gas-phase dissociative electron attachment e⁻ + Ni(EtCp)H → Ni(EtCp)⁻ + H by B2GP-PLYP-D3(BJ)//ωB97X-D3(BJ) (remark: not checked against measurements; a ground state's spin is unsure) => thermochemical threshold at 0 K 1.57 eV
reaction Mo(C6H6)(CO)2(g) + e⁻ → Mo(CO)2⁺(g) + C6H6(g) + 2e⁻ by r²SCAN-D4//ωB97X-D3(BJ) (remark: not checked against measurements) => thermochemical threshold at 0 K 10.16 eV
electron-impact ion-pair formation from gas-phase Ni(NH$_{2}$) giving Ni⁺ + NH$_{2}$⁻ by B2GP-PLYP-D3(BJ)//ωB97X-D3(BJ) (remark: not checked against measurements; the double hybrid and the other functionals disagree; spin-contaminated; an electronic state is unsure) => thermochemical threshold at 0 K 8.78 eV
dissociative ionization of gaseous P(SiH$_{3}$) to P + SiH$_{3}$⁺ + 2 e⁻ by electron impact by CCSD(T)//ωB97X-D3(BJ) (remark: not checked against measurements) => thermochemical threshold at 0 K 10.63 eV